## tetragonal Hf3Nb2O10 [I4/mmm]
DFT (r2SCAN) results
length of lattice vector a: 3.552 Å
length of lattice vector c: 24.93 Å
ρ_calc: 9.305 g/cm³
nearest-neighbor distance averaged over all atoms: 2.166 Å

## triclinic LuScFe2O6 [P1]
PBE+U results
length of lattice vector a: 5.918 Å
lattice parameter b: 5.918 Å
length of lattice vector c: 11.68 Å

## Al8As7Sb [Pm], +1.2% uniaxial strain along [010]
DFT (r2SCAN) results
length of lattice vector a: 9.642 Å
lattice parameter b: 4.097 Å
length of lattice vector c: 9.644 Å
ρ_calc: 3.762 g/cm³
nearest-neighbor distance averaged over all atoms: 2.470 Å
smallest first-neighbour distance of antimony: 2.603 Å

## CdZn3O4 [Cm]
DFT (PBE) results
length of lattice vector a: 12.38 Å
lattice parameter b: 3.364 Å
length of lattice vector c: 5.860 Å
ρ_calc: 5.734 g/cm³
nearest-neighbor distance averaged over all atoms: 2.026 Å
conventional unit cell angle β: 117.8 deg

## orthorhombic EuMn2Zn10 [Cmcm]
PBE+U results
length of lattice vector a: 9.040 Å
lattice parameter b: 10.68 Å
length of lattice vector c: 8.873 Å

## triclinic Si3GeN4SeO [P1], (100)-plane biaxial strain: -1.5%
DFT (r2SCAN) results
length of lattice vector a: 4.914 Å
lattice parameter b: 5.447 Å
length of lattice vector c: 5.470 Å
ρ_calc: 4.023 g/cm³
nearest-neighbor distance averaged over all atoms: 1.756 Å
smallest first-neighbour distance of selenium: 2.222 Å

## rock-salt tin telluride [Fm-3m], under 1 GPa
DFT (r2SCAN) results
length of lattice vector a: 6.312 Å
ρ_calc: 6.505 g/cm³
nearest-neighbor distance averaged over all atoms: 3.156 Å
smallest first-neighbour distance of tin: 3.156 Å
longest Sn–X distance (X = first-shell neighbor): 3.156 Å
relative volume change: -2.125 %
experimental value: SnTe (Fm-3m) at ambient pressure: a = 6.328 Å; SnTe (NaCl type, Fm-3m) at ambient pressure: density 6.43 g/cm³

## In4TeSeS2, sheet, -1% uniaxial strain in its plane, at right angles to a shortest lattice vector
DFT (r2SCAN) results
length of lattice vector a: 4.052 Å
lattice parameter b: 6.883 Å
nearest-neighbor distance averaged over all atoms: 2.585 Å
height difference Δz between the highest and lowest atoms: 5.624 Å
smallest first-neighbour distance of tellurium: 2.808 Å
longest Te–X distance (X = first-shell neighbor): 2.815 Å

## tetragonal Fe3CoNi2 [P4/mmm], (001)-plane biaxial strain: -1%
DFT (PBE) results
length of lattice vector a: 2.492 Å
length of lattice vector c: 10.83 Å
ρ_calc: 8.491 g/cm³
nearest-neighbor distance averaged over all atoms: 2.492 Å
smallest first-neighbour distance of nickel: 2.492 Å
longest Ni–X distance (X = first-shell neighbor): 2.522 Å

## rhombohedral ordered Na0.5Li0.5Ta0.5Nb0.5O3 [R3]
DFT (PBEsol) results
length of lattice vector a: 5.344 Å
length of lattice vector c: 13.76 Å
ρ_calc: 5.851 g/cm³
nearest-neighbor distance averaged over all atoms: 1.974 Å
smallest first-neighbour distance of lithium: 2.191 Å
longest Li–X distance (X = first-shell neighbor): 2.235 Å

## VNbN2 [P3m1], at 1.5 GPa
DFT (PBE) results
length of lattice vector a: 3.097 Å
length of lattice vector c: 5.724 Å
ρ_calc: 6.003 g/cm³
nearest-neighbor distance averaged over all atoms: 1.904 Å
smallest first-neighbour distance of niobium: 2.015 Å
longest Nb–X distance (X = first-shell neighbor): 2.118 Å

## tetragonal InGa2PBi2 [I-4m2], (001)-plane biaxial strain: -1.5%
DFT (PBEsol) results
length of lattice vector a: 4.256 Å
length of lattice vector c: 19.11 Å
ρ_calc: 6.747 g/cm³
nearest-neighbor distance averaged over all atoms: 2.604 Å
smallest first-neighbour distance of phosphorus: 2.465 Å
longest P–X distance (X = first-shell neighbor): 2.465 Å